At the r2SCAN meta-GGA level, Cr<sub>3</sub>Fe<sub>3</sub>Ir<sub>2</sub>N<sub>2</sub> (Fmmm) (remark: doubtful: the run may have ended in a false, metastable or unconverged electronic or spin state) shows a Fe–neighbour distance averaged over the 2 closest atoms of 1.957 Å.